Relaxed structures from a DFT study of a Ge dangling bond (backed by three Ge) near the interface of Al2O3 on Ge(001)

They can include metastable forms and reference structures, such as a clean host or a free molecule. Learned potentials proposed many of the starting structures, and made any amorphous part.

A reaction's end (Al52FGe96H4O90, net moment 1 μB), relaxed in HSE06 under constraints:
243
Lattice="11.3521 0 0 0 11.3521 0 0.9681 0.4424 29.8057" pbc="T T T"
O 8.541 8.717 0.082
Ge 4.392 4.236 0.492
Ge 5.043 10.534 0.458
Ge 2.055 1.949 0.551
Ge 7.468 1.422 0.695
Ge 10.648 4.831 0.682
Ge 1.083 6.548 0.838
Ge 7.47 7.429 0.813
Ge 9.878 9.686 0.867
Ge 3.362 0.293 1.889
Ge 5.971 2.934 1.925
Ge 0.337 3.029 1.982
Ge 3.104 5.765 1.959
Ge 8.862 5.805 2.043
Ge 5.881 8.79 2.016
Ge 0.246 8.478 2.087
Ge 8.798 0.069 2.18
Ge 1.764 10.12 3.231
Ge 10.305 1.543 3.409
Ge 7.355 4.404 3.365
Ge 4.496 7.258 3.354
Ge 4.637 1.584 3.501
Ge 1.801 4.33 3.488
Ge 10.183 7.2 3.597
Ge 7.367 10.016 3.558
Ge 0.381 0.127 4.798
Ge 8.814 2.972 4.785
Ge 5.959 5.851 4.79
Ge 3.097 8.684 4.772
Ge 5.996 0.136 4.917
Ge 3.192 2.949 4.922
Ge 0.325 5.75 4.869
Ge 8.795 8.639 4.971
Ge 1.708 7.245 6.244
Ge 4.533 10.055 6.249
Ge 1.75 1.527 6.296
Ge 7.431 1.568 6.283
Ge 4.59 4.426 6.274
Ge 10.23 4.361 6.257
Ge 7.362 7.204 6.311
Ge 10.273 10.094 6.264
Ge 8.854 0.151 7.694
Ge 0.293 2.956 7.678
Ge 5.999 2.992 7.687
Ge 3.144 5.833 7.668
Ge 8.823 5.785 7.681
Ge 0.293 8.642 7.684
Ge 5.949 8.656 7.686
Ge 3.158 11.459 7.702
Ge 4.577 1.55 9.109
Ge 10.25 1.564 9.128
Ge 1.716 4.398 9.091
Ge 7.427 4.38 9.111
Ge 4.544 7.243 9.1
Ge 10.221 7.218 9.119
Ge 1.717 10.056 9.089
Ge 7.398 10.074 9.096
Ge 6.022 0.163 10.546
Ge 3.102 2.937 10.512
Ge 8.819 2.963 10.543
Ge 5.999 5.827 10.464
Ge 11.661 5.811 10.545
Ge 3.108 8.641 10.504
Ge 8.793 8.644 10.534
Ge 11.686 11.492 10.499
Ge 4.571 4.396 11.818
Ge 4.521 10.08 11.873
Ge 10.239 10.115 11.882
Ge 1.695 1.523 12.006
Ge 7.447 1.563 12.022
Ge 10.264 4.345 11.957
Ge 7.357 7.212 11.959
Ge 1.704 7.272 11.978
Ge 5.94 3.046 13.309
Ge 3.182 5.776 13.253
Ge 8.835 5.778 13.327
Ge 5.875 8.668 13.304
Ge 11.629 8.771 13.355
Ge 3.15 11.434 13.39
Ge 8.964 11.515 13.415
Ge 11.559 2.86 13.462
Ge 1.805 4.315 14.638
Ge 7.362 10.096 14.595
Ge 4.65 1.502 14.724
Ge 10.191 7.314 14.686
Ge 7.452 4.329 14.78
Ge 4.475 7.208 14.753
Ge 1.653 10.158 14.917
Ge 10.128 1.624 15.154
Ge 11.773 5.895 15.828
Ge 6.458 0.504 15.969
Ge 6.26 6.063 15.995
Ge 8.551 8.582 16.032
Ge 3.102 2.793 16.107
Ge 2.782 8.362 16.156
Ge 7.93 2.484 16.375
Ge 0.575 0.439 16.561
O 7.451 7.255 16.67
O 1.505 7.067 16.818
H 11.052 5.215 17.008
O 1.764 1.911 17.082
O 6.371 3.143 17.378
O 9.09 9.502 17.381
H 5.957 11.509 17.358
O 3.591 9.12 17.466
O 3.575 3.546 17.645
O 5.782 5.849 17.721
O 8.699 2.335 18.052
O 11.711 10.991 18.072
O 6.474 9.161 18.208
Al 5.246 4.223 18.396
Al 6.597 7.356 18.541
Al 1.835 3.148 18.568
Al 0.982 6.755 18.578
Al 4.781 9.178 18.691
O 1.679 5.088 18.798
Al 7.039 2.403 18.971
O 11.403 3.06 18.977
Al 8.345 9.37 18.987
O 5.785 1.253 19.205
O 1.252 8.32 19.182
O 10.742 6.204 19.32
O 8.137 7.575 19.382
Al 11.691 9.778 19.372
Al 9.857 2.225 19.532
O 5.058 7.679 19.573
O 6.59 3.935 19.737
O 4.356 4.774 19.823
O 10.058 9.161 19.829
O 4.451 10.39 19.931
Al 11.189 4.578 20.021
O 7.708 10.65 20.055
O 2.482 3.012 20.222
Al 6.024 11.282 20.217
O 8.104 1.881 20.338
Al 2.698 4.926 20.32
Al 9.778 7.434 20.316
O 10.262 0.703 20.553
O 9.752 3.74 20.669
O 1.353 10.694 20.69
Al 5.606 4.424 21.133
O 2.943 6.576 21.068
Al 3.09 10.474 21.089
O 1.051 4.965 21.267
Al 4.514 7.495 21.258
Al 8.547 11.667 21.345
Al 11.619 0.442 21.646
Al 8.386 3.122 21.59
O 5.637 6.123 21.696
O 11.153 7.372 21.705
O 8.76 6.979 21.809
Al 2.718 2.394 21.87
Al 1.383 6.611 21.906
O 3.438 0.654 22.012
O 3.503 8.988 22.007
O 6.249 11.514 21.992
O 4.55 3.299 22.062
O 6.23 8.506 22.112
O 0.963 1.896 22.322
O 7.244 4.212 22.331
Al 7.058 6.974 22.278
O 8.807 1.681 22.565
O 8.49 10.343 22.674
Al 10.025 7.109 23.038
Al 4.893 0.594 23.058
Al 6.748 9.867 23.102
O 11.27 10.894 23.151
O 2.567 3.249 23.502
O 1.704 6.694 23.567
Al 4.289 3.451 23.809
Al 3.842 9.063 23.765
O 7.373 6.43 23.946
O 5.097 10.374 23.863
Al 0.892 2.686 24.042
Al 9.757 10.249 23.957
Al 7.087 4.582 24.09
O 10.374 5.787 24.203
O 10.002 8.458 24.16
O 4.815 1.82 24.312
Al 8.855 1.831 24.279
O 10.287 2.887 24.437
O 4.403 7.59 24.402
O 5.28 4.766 24.534
O 7.36 2.756 24.55
O 2.581 10.027 24.642
Al 1.038 10.915 24.561
Al 12.117 5.931 24.708
O 7.109 9.108 24.826
O 1.313 1.238 25.048
O 9.024 11.562 24.98
O 0.841 4.243 25.177
Al 9.923 4.409 25.342
Al 7.597 7.458 25.367
Al 4.856 6.331 25.454
O 11.204 10.066 25.574
O 8.152 4.698 25.651
Al 10.687 8.251 25.921
Al 5.172 1.457 26.053
O 12.001 6.987 26.118
O 6.574 11.718 26.167
Al 7.304 3.22 26.302
Al 6.402 9.963 26.264
O 9.012 7.627 26.378
Al 3.228 10.161 26.368
O 3.7 0.602 26.474
O 6.301 6.872 26.471
O 2.71 3.123 26.714
O 3.71 5.88 26.736
Al 8.385 11.647 26.705
Al 2.092 1.451 26.757
O 5.678 2.948 26.815
O 8.536 2.134 26.86
Al 0.903 3.853 26.946
O 4.855 9.608 26.943
O 2.716 8.532 26.974
O 10.425 4.163 27.052
O 1.663 10.997 27.218
Al 2.088 6.866 27.287
O 7.905 9.944 27.299
O 11.862 2.192 27.426
Al 11.244 10.547 27.428
O 10.677 8.895 27.627
O 9.956 11.71 27.585
Al 3.392 4.384 27.676
Al 10.106 2.201 27.779
O 1.701 5.112 27.901
H 10.183 5.162 27.901
Al 8.957 8.626 27.925
Al 6.339 6.834 28.284
Al 3.83 8.629 28.442
F 10.104 5.945 28.574
O 6.214 5.198 28.883
O 7.899 7.533 28.907
H 5.58 10.457 28.918
O 2.507 1.396 29.015
O 2.491 7.358 28.986
Al 2.102 11.061 28.989
O 5.169 7.77 29.067
O 11.749 10.761 29.288
O 9.569 2.598 29.408
O 3.926 3.783 29.394
O 3.286 9.966 29.437
O 7.312 0.734 29.704

A reaction's end (Al52FGe96H4O90, net moment 1 μB), relaxed in HSE06:
243
Lattice="11.3521 0 0 0 11.3521 0 0.9681 0.4424 29.8057" pbc="T T T"
O 8.561 8.715 0.101
Ge 2.083 1.959 0.507
Ge 4.42 4.222 0.479
H 7.879 4.538 0.494
Ge 5.002 10.572 0.458
Ge 7.465 1.435 0.692
Ge 7.416 7.477 0.788
Ge 10.708 5.114 0.861
Ge 1.216 6.706 0.889
Ge 9.882 9.714 0.865
Ge 8.434 5.443 1.632
Ge 3.333 0.316 1.907
Ge 0.303 3.05 1.853
Ge 5.956 2.921 1.97
Ge 3.155 5.757 1.976
Ge 5.859 8.838 2.014
Ge 0.249 8.55 2.127
Ge 8.784 0.08 2.181
Ge 1.761 10.171 3.258
Ge 10.291 1.589 3.368
Ge 1.768 4.319 3.432
Ge 4.505 7.283 3.363
Ge 4.612 1.576 3.515
Ge 7.284 4.386 3.466
Ge 10.22 7.221 3.614
Ge 7.358 10.032 3.559
Ge 0.363 0.178 4.791
Ge 8.813 2.981 4.803
Ge 5.934 5.886 4.837
Ge 3.089 8.703 4.772
Ge 5.985 0.141 4.927
Ge 3.153 2.957 4.901
Ge 0.334 5.74 4.864
Ge 8.778 8.637 4.963
Ge 1.703 7.257 6.239
Ge 10.26 10.116 6.244
Ge 1.734 1.548 6.307
Ge 7.421 1.575 6.289
Ge 4.548 4.436 6.269
Ge 10.228 4.372 6.264
Ge 7.359 7.221 6.336
Ge 4.526 10.062 6.26
Ge 3.146 0.118 7.702
Ge 8.841 0.158 7.699
Ge 0.284 2.972 7.694
Ge 5.976 3.005 7.677
Ge 3.127 5.843 7.679
Ge 8.82 5.793 7.69
Ge 0.278 8.658 7.668
Ge 5.942 8.671 7.703
Ge 4.567 1.559 9.109
Ge 10.24 1.57 9.132
Ge 1.706 4.411 9.104
Ge 7.412 4.385 9.106
Ge 4.537 7.249 9.107
Ge 10.216 7.234 9.118
Ge 1.706 10.062 9.084
Ge 7.391 10.086 9.108
Ge 3.096 2.945 10.516
Ge 8.805 2.969 10.542
Ge 5.994 5.834 10.469
Ge 11.652 5.826 10.55
Ge 3.099 8.649 10.503
Ge 8.787 8.652 10.538
Ge 11.678 11.498 10.5
Ge 6.012 0.176 10.551
Ge 4.566 4.401 11.821
Ge 4.514 10.086 11.873
Ge 10.234 10.121 11.886
Ge 1.689 1.527 12.006
Ge 7.44 1.57 12.027
Ge 10.254 4.353 11.953
Ge 7.353 7.218 11.962
Ge 1.7 7.281 11.982
Ge 5.936 3.052 13.312
Ge 3.178 5.782 13.255
Ge 8.831 5.784 13.33
Ge 5.869 8.673 13.305
Ge 11.626 8.777 13.358
Ge 3.144 11.438 13.392
Ge 8.959 11.52 13.418
Ge 11.552 2.867 13.458
Ge 1.801 4.317 14.637
Ge 7.36 10.097 14.597
Ge 4.649 1.503 14.723
Ge 10.191 7.317 14.688
Ge 7.45 4.332 14.779
Ge 4.474 7.211 14.755
Ge 1.651 10.16 14.92
Ge 10.127 1.629 15.154
Ge 11.772 5.896 15.831
Ge 6.456 0.505 15.97
Ge 6.261 6.066 15.995
Ge 8.551 8.581 16.033
Ge 3.102 2.794 16.104
Ge 2.78 8.361 16.158
Ge 7.928 2.487 16.374
Ge 0.576 0.441 16.562
O 7.459 7.25 16.667
O 1.508 7.063 16.818
H 11.05 5.215 17.009
O 1.766 1.911 17.078
O 6.375 3.142 17.372
O 9.095 9.499 17.38
H 5.955 11.519 17.362
O 3.597 9.121 17.461
O 3.579 3.545 17.64
O 5.787 5.848 17.72
O 8.704 2.336 18.045
O 11.712 10.988 18.067
O 6.479 9.152 18.203
Al 5.251 4.221 18.396
Al 6.601 7.351 18.549
Al 1.839 3.147 18.569
Al 0.99 6.751 18.584
Al 4.786 9.174 18.689
O 1.688 5.085 18.799
Al 7.046 2.399 18.968
O 11.408 3.058 18.973
Al 8.356 9.361 18.989
O 5.795 1.245 19.193
O 1.263 8.32 19.174
O 10.75 6.199 19.322
O 8.143 7.569 19.386
Al 11.699 9.775 19.371
Al 9.863 2.219 19.531
O 5.059 7.675 19.572
O 6.593 3.93 19.731
O 4.362 4.773 19.821
O 10.067 9.153 19.828
O 4.457 10.389 19.923
Al 11.195 4.572 20.024
O 7.715 10.643 20.049
O 2.49 3.006 20.218
Al 6.032 11.277 20.212
O 8.111 1.877 20.329
Al 2.706 4.919 20.325
Al 9.79 7.427 20.326
O 10.267 0.695 20.546
O 9.758 3.734 20.666
O 1.361 10.69 20.684
Al 5.615 4.419 21.134
O 2.95 6.566 21.079
Al 3.098 10.471 21.082
O 1.058 4.955 21.268
Al 4.522 7.488 21.26
Al 8.552 11.657 21.342
Al 11.623 0.434 21.643
Al 8.393 3.114 21.587
O 5.652 6.12 21.688
O 11.163 7.359 21.712
O 8.774 6.968 21.813
Al 2.721 2.385 21.867
Al 1.391 6.595 21.922
O 3.448 0.647 22.006
O 3.513 8.984 21.995
O 6.259 11.509 21.984
O 4.556 3.295 22.056
O 6.244 8.502 22.108
O 0.97 1.885 22.317
O 7.253 4.205 22.327
Al 7.071 6.97 22.276
O 8.804 1.669 22.555
O 8.5 10.334 22.672
Al 4.903 0.59 23.053
Al 10.038 7.088 23.052
Al 6.76 9.862 23.101
O 11.275 10.88 23.142
O 2.571 3.242 23.49
O 1.702 6.682 23.582
Al 4.291 3.449 23.804
Al 3.854 9.058 23.75
O 7.387 6.428 23.943
O 5.108 10.369 23.858
Al 0.895 2.684 24.046
Al 9.764 10.24 23.961
Al 7.105 4.574 24.089
O 10.382 5.773 24.229
O 10.008 8.446 24.165
O 4.822 1.819 24.302
Al 8.866 1.829 24.265
O 10.296 2.885 24.399
O 4.425 7.586 24.375
O 5.297 4.762 24.515
Al 1.047 10.902 24.548
O 7.371 2.749 24.554
O 2.585 10.004 24.631
Al 12.125 5.91 24.73
O 7.127 9.109 24.827
O 1.311 1.222 25.044
O 9.029 11.564 24.975
O 0.873 4.226 25.187
Al 9.931 4.378 25.378
Al 4.886 6.33 25.428
Al 7.627 7.457 25.36
O 11.216 10.057 25.566
O 8.152 4.694 25.654
Al 10.717 8.24 25.928
Al 5.162 1.461 26.045
O 12.019 6.967 26.143
O 6.569 11.726 26.16
Al 7.3 3.222 26.309
Al 6.41 9.973 26.256
O 3.713 0.562 26.448
O 9.035 7.627 26.385
Al 3.235 10.129 26.356
O 6.325 6.875 26.456
O 2.775 3.074 26.649
Al 2.115 1.43 26.74
O 3.769 5.866 26.72
Al 8.393 11.671 26.705
O 5.655 2.969 26.805
O 8.498 2.13 26.907
Al 0.899 3.83 26.971
O 10.439 4.001 27.019
O 2.748 8.489 26.967
O 4.872 9.591 26.951
O 1.686 10.961 27.216
Al 2.123 6.813 27.301
O 7.911 9.969 27.3
Al 11.256 10.567 27.415
O 11.945 2.153 27.498
Al 3.472 4.327 27.597
O 10.687 8.913 27.63
O 9.982 11.738 27.554
Al 10.134 2.264 27.754
O 1.804 5.052 27.881
Al 8.965 8.658 27.899
Al 6.363 6.827 28.261
Al 3.873 8.615 28.417
O 6.251 5.196 28.883
O 7.93 7.542 28.867
H 5.553 10.49 28.917
O 2.611 1.348 29.003
O 2.531 7.337 28.997
Al 2.128 11.033 28.98
F 11.003 5.87 29.07
O 5.21 7.765 29.07
O 11.767 10.773 29.292
O 9.598 2.565 29.425
O 3.981 3.759 29.371
O 3.291 9.918 29.446
O 7.274 0.77 29.72

A reaction's end (Al52FGe96H3O90), relaxed in HSE06:
242
Lattice="11.3521 0 0 0 11.3521 0 0.9681 0.4424 29.8057" pbc="T T T"
O 8.546 8.743 0.088
Ge 5.011 10.561 0.449
Ge 2.08 1.948 0.511
Ge 4.397 4.233 0.479
Ge 7.474 1.426 0.675
Ge 1.145 6.625 0.847
Ge 7.475 7.46 0.818
Ge 10.631 5.002 0.858
Ge 9.883 9.723 0.863
Ge 3.358 0.325 1.91
Ge 5.982 2.947 1.915
Ge 0.298 3.014 1.875
Ge 3.112 5.755 1.967
Ge 5.85 8.803 1.992
Ge 0.249 8.525 2.095
Ge 8.776 0.078 2.183
Ge 8.822 5.907 2.179
Ge 1.764 10.155 3.243
Ge 10.284 1.569 3.386
Ge 1.742 4.327 3.441
Ge 7.327 4.416 3.395
Ge 4.487 7.269 3.352
Ge 4.64 1.619 3.506
Ge 7.343 10.022 3.549
Ge 10.202 7.282 3.658
Ge 0.365 0.162 4.791
Ge 8.805 2.989 4.79
Ge 5.935 5.868 4.806
Ge 3.091 8.701 4.771
Ge 5.985 0.151 4.915
Ge 3.15 2.97 4.897
Ge 0.321 5.767 4.877
Ge 8.773 8.685 5.002
Ge 1.707 7.261 6.247
Ge 1.737 1.544 6.296
Ge 7.421 1.58 6.284
Ge 4.55 4.442 6.265
Ge 10.22 4.377 6.26
Ge 7.351 7.217 6.319
Ge 4.526 10.07 6.251
Ge 10.26 10.137 6.274
Ge 3.146 0.12 7.7
Ge 8.842 0.177 7.71
Ge 0.283 2.972 7.682
Ge 5.974 3.005 7.674
Ge 3.13 5.849 7.678
Ge 8.812 5.797 7.686
Ge 0.279 8.661 7.677
Ge 5.939 8.671 7.692
Ge 4.566 1.56 9.107
Ge 10.242 1.582 9.137
Ge 1.705 4.411 9.097
Ge 7.409 4.388 9.104
Ge 10.212 7.233 9.117
Ge 4.537 7.255 9.106
Ge 1.707 10.066 9.088
Ge 7.389 10.086 9.1
Ge 6.01 0.173 10.547
Ge 3.093 2.946 10.513
Ge 8.803 2.976 10.544
Ge 5.99 5.836 10.466
Ge 11.65 5.824 10.546
Ge 3.098 8.652 10.504
Ge 8.785 8.654 10.536
Ge 11.677 11.502 10.501
Ge 4.564 4.402 11.819
Ge 4.513 10.086 11.874
Ge 10.231 10.123 11.884
Ge 1.689 1.529 12.007
Ge 7.438 1.569 12.024
Ge 10.253 4.354 11.956
Ge 7.351 7.219 11.96
Ge 1.698 7.279 11.979
Ge 5.933 3.05 13.309
Ge 3.174 5.78 13.254
Ge 8.828 5.785 13.329
Ge 5.867 8.672 13.305
Ge 11.623 8.777 13.355
Ge 3.143 11.438 13.392
Ge 8.955 11.52 13.418
Ge 11.55 2.866 13.459
Ge 1.799 4.315 14.638
Ge 7.357 10.095 14.598
Ge 4.648 1.502 14.723
Ge 10.189 7.317 14.686
Ge 7.449 4.329 14.778
Ge 4.472 7.208 14.754
Ge 1.649 10.157 14.919
Ge 10.126 1.626 15.155
Ge 11.769 5.893 15.829
Ge 6.454 0.502 15.97
Ge 6.259 6.061 15.994
Ge 8.549 8.578 16.032
Ge 3.1 2.791 16.105
Ge 2.777 8.356 16.158
Ge 7.926 2.483 16.374
Ge 0.574 0.436 16.562
O 7.458 7.245 16.665
O 1.504 7.059 16.818
H 11.044 5.217 17.008
O 1.764 1.907 17.079
O 6.372 3.135 17.373
O 9.092 9.496 17.38
H 5.947 11.523 17.363
O 3.593 9.114 17.462
O 3.577 3.54 17.642
O 5.785 5.842 17.718
O 8.701 2.329 18.045
O 11.711 10.982 18.068
O 6.475 9.145 18.201
Al 5.249 4.216 18.397
Al 6.599 7.344 18.548
Al 1.837 3.141 18.57
Al 0.985 6.743 18.584
Al 4.783 9.166 18.689
O 1.685 5.078 18.799
Al 7.044 2.393 18.969
O 11.406 3.05 18.975
Al 8.353 9.355 18.988
O 5.791 1.241 19.198
O 1.259 8.312 19.175
O 10.746 6.191 19.323
O 8.141 7.562 19.384
Al 11.696 9.768 19.371
Al 9.861 2.211 19.532
O 5.058 7.667 19.573
O 6.592 3.925 19.731
O 4.361 4.765 19.823
O 10.064 9.146 19.827
O 4.455 10.381 19.924
Al 11.192 4.564 20.026
O 7.711 10.635 20.048
O 2.488 2.999 20.219
Al 6.028 11.27 20.213
O 8.11 1.869 20.329
Al 2.703 4.912 20.325
Al 9.786 7.42 20.325
O 10.266 0.686 20.548
O 9.758 3.724 20.67
O 1.359 10.68 20.686
Al 5.614 4.411 21.134
O 2.948 6.56 21.077
Al 3.096 10.46 21.085
O 1.056 4.949 21.269
Al 4.521 7.48 21.261
Al 8.549 11.646 21.341
Al 11.622 0.424 21.645
Al 8.392 3.103 21.59
O 5.649 6.111 21.691
O 11.159 7.355 21.711
O 8.77 6.961 21.812
Al 2.723 2.375 21.867
Al 1.388 6.592 21.919
O 3.449 0.637 22.007
O 3.512 8.974 21.999
O 6.258 11.499 21.985
O 4.557 3.286 22.057
O 6.24 8.491 22.111
O 0.972 1.873 22.316
O 7.252 4.196 22.328
Al 7.068 6.96 22.28
O 8.799 1.654 22.554
O 8.498 10.321 22.671
Al 10.034 7.082 23.049
Al 4.904 0.579 23.055
Al 6.758 9.85 23.104
O 11.273 10.87 23.146
O 2.573 3.23 23.491
O 1.701 6.679 23.579
Al 4.293 3.438 23.807
Al 3.854 9.047 23.756
O 7.386 6.418 23.947
O 5.109 10.358 23.86
Al 0.895 2.674 24.042
Al 9.761 10.228 23.96
Al 7.103 4.563 24.09
O 10.379 5.764 24.22
O 10.002 8.435 24.17
O 4.826 1.807 24.303
Al 8.866 1.812 24.264
O 10.296 2.871 24.384
O 4.426 7.578 24.389
O 5.296 4.752 24.521
O 7.374 2.736 24.552
O 2.586 10 24.632
Al 1.045 10.894 24.553
Al 12.122 5.902 24.723
O 7.129 9.095 24.831
O 1.309 1.215 25.047
O 9.029 11.548 24.977
O 0.87 4.218 25.179
Al 9.929 4.364 25.358
Al 4.891 6.32 25.439
Al 7.632 7.444 25.366
O 8.152 4.683 25.648
O 11.217 10.044 25.571
Al 10.713 8.233 25.931
Al 5.172 1.446 26.046
O 12.016 6.962 26.135
O 6.574 11.704 26.163
Al 7.307 3.208 26.306
Al 6.413 9.952 26.264
O 3.714 0.562 26.45
O 9.036 7.619 26.398
Al 3.237 10.128 26.356
O 6.333 6.864 26.469
Al 2.115 1.428 26.745
O 2.761 3.079 26.661
O 3.757 5.861 26.723
Al 8.393 11.651 26.71
O 5.668 2.947 26.806
O 8.498 2.11 26.905
Al 0.885 3.822 26.964
O 10.43 3.975 26.993
O 2.749 8.489 26.965
O 4.87 9.587 26.954
O 1.689 10.955 27.216
Al 2.124 6.817 27.281
O 7.909 9.942 27.315
Al 11.26 10.554 27.419
O 11.944 2.145 27.505
Al 3.436 4.338 27.614
O 10.699 8.895 27.64
O 9.981 11.722 27.557
Al 10.133 2.252 27.747
O 1.765 5.064 27.879
Al 8.976 8.642 27.923
Al 6.391 6.818 28.277
Al 3.881 8.606 28.417
O 6.246 5.191 28.889
O 7.989 7.471 28.909
H 5.535 10.507 28.906
O 2.617 1.339 29.004
O 2.542 7.318 28.981
Al 2.133 11.024 28.979
F 10.774 5.557 29.136
O 5.239 7.778 29.063
O 11.771 10.776 29.291
O 9.606 2.565 29.419
O 3.958 3.766 29.374
O 3.289 9.904 29.448
O 7.292 0.749 29.709
